Calculated properties

Formula	Case	Theory	Remark	Result
rutile germanium dioxide	Cr substitutional on Ge, charge -1, spin 3/2, about D2h symmetry, nucleus: Cr with 6 O at 1.94 to 1.97 Å, part of the defect and with the most spin	HSE06	not checked against measurements	quadrupole coupling eQVzz/h of ⁵³Cr 4.99 MHz; field-gradient asymmetry η 0.01
wurtzite gallium nitride	Cr substitutional on Ga, charge -1, spin 2, about C3v symmetry, nucleus: Cr with 4 N at 2.02 to 2.10 Å, part of the defect and with the most spin	PBEsol on HSE06 geometries	not checked against measurements	quadrupole coupling eQVzz/h of ⁵³Cr -39.2 MHz